First-principles data

[r²SCAN] TiMnIrSn (F-43m), (110) surface, 8.7 Å film (remark: doubtful): nearest-neighbor distance averaged over all atoms = 2.629 Å, extent of the slab's atomic coordinates along the surface normal = 8.484 Å, minimum nearest-neighbour distance = 2.488 Å
[PBEsol] (100) GdCu2Ge2 surface (No. 139), 6.0 Å thick film: nearest-neighbor distance averaged over all atoms = 2.506 Å, extent of the slab's atomic coordinates along the surface normal = 4.450 Å, minimum nearest-neighbour distance = 2.352 Å
[r²SCAN] CaMgAuIn (Cmc21), (010) surface, 5.2 Å film: nearest-neighbor distance averaged over all atoms = 2.813 Å, extent of the slab's atomic coordinates along the surface normal = 3.925 Å, minimum nearest-neighbour distance = 2.721 Å
[r²SCAN] MoSi2-type Au2Al (I4/mmm), (101) surface, 12.4 Å film: nearest-neighbor distance averaged over all atoms = 2.643 Å, extent of the slab's atomic coordinates along the surface normal = 11.35 Å, minimum nearest-neighbour distance = 2.524 Å
[r²SCAN] (110) MgSc2In surface (No. 47), 10.3 Å thick film: nearest-neighbor distance averaged over all atoms = 3.094 Å, extent of the slab's atomic coordinates along the surface normal = 8.006 Å, minimum nearest-neighbour distance = 3.058 Å
[r²SCAN] (010) AgGa4Al3 surface (No. 12), 4.3 Å thick film: nearest-neighbor distance averaged over all atoms = 2.673 Å, extent of the slab's atomic coordinates along the surface normal = 2.885 Å, minimum nearest-neighbour distance = 2.597 Å
[HSE06] (11-20) YGaSe2 surface (No. 166), 10.1 Å thick film: nearest-neighbor distance averaged over all atoms = 2.826 Å, extent of the slab's atomic coordinates along the surface normal = 8.246 Å, minimum nearest-neighbour distance = 2.732 Å
[HSE06] (100) In4AlP4Sb surface (No. 44), 8.4 Å thick film: nearest-neighbor distance averaged over all atoms = 2.507 Å, extent of the slab's atomic coordinates along the surface normal = 7.502 Å, minimum nearest-neighbour distance = 2.336 Å
[r²SCAN] GeS2 (Fdd2), (010) surface, 9.4 Å film: nearest-neighbor distance averaged over all atoms = 2.236 Å, extent of the slab's atomic coordinates along the surface normal = 7.873 Å, minimum nearest-neighbour distance = 2.209 Å
[HSE06] (100) Ca4BiTe2I surface (No. 139), 9.5 Å thick film: nearest-neighbor distance averaged over all atoms = 3.125 Å, extent of the slab's atomic coordinates along the surface normal = 6.879 Å, minimum nearest-neighbour distance = 3.033 Å
[r²SCAN] TiAuAl (F-43m), (110) surface, 10.7 Å film: nearest-neighbor distance averaged over all atoms = 2.578 Å, extent of the slab's atomic coordinates along the surface normal = 8.559 Å, minimum nearest-neighbour distance = 2.527 Å
[PBEsol] Mn3Fe3Ni4 (P4/mmm), (110) surface, 3.5 Å film: nearest-neighbor distance averaged over all atoms = 2.400 Å, extent of the slab's atomic coordinates along the surface normal = 2.165 Å, minimum nearest-neighbour distance = 2.279 Å
[HSE06+D3] InBiS (No. 12), atomically thin sheet, 5 monolayers: nearest-neighbor distance averaged over all atoms = 2.659 Å, out-of-plane distance between the outermost atoms = 25.72 Å, mean layer spacing = 5.659 Å
[PBEsol] CaAuGa, (100) slab, ~8 Å thick, indexed on the ordered crystal's axes, outermost Ca replaced by Y: nearest-neighbor distance averaged over all atoms = 2.729 Å, out-of-plane distance between the outermost atoms = 6.404 Å, distance from a substituent to the closest unsubstituted atom of the slab = 2.850 Å
[r²SCAN] Sc2CuGe2 (C2/m), (010) surface, 8.1 Å film: nearest-neighbor distance averaged over all atoms = 2.546 Å, extent of the slab's atomic coordinates along the surface normal = 6.529 Å, minimum nearest-neighbour distance = 2.350 Å
[rev-vdW-DF2] Se4TeO (C2) (remark: doubtful): nearest-neighbor distance averaged over all atoms = 2.189 Å, lattice parameter c = 6.928 Å, average distance d_avg from Te to the 2 nearest atoms = 2.625 Å, average distance d_avg from O to the 2 nearest atoms = 1.894 Å